Calculated properties

## α-cristobalite SiO2(101) with 4.9 single silanols per nm², reaction Ta-O-H* + GaMe3 → Ta-O-GaMe2* + CH4 (next cycle's ligand exchange; following O-H* + TaCl5 → O-TaCl4* + HCl and then O-TaCl4* + H2O → O-TaCl3(OH)* + HCl and then O-TaCl3(OH)* + H2O → O-TaCl2(OH)2* + HCl and then O-TaCl2(OH)2* + H2O → O-TaCl(OH)3* + HCl and then O-TaCl(OH)3* + H2O → O-Ta(OH)4* + HCl; the grafted Ta is bonded to one O and one OH of the surface), 1.63 nm² cell
r2SCAN+rVV10 results
remark: other bonds change too
final-state Ga–O bond length (new bond): 2.03 Å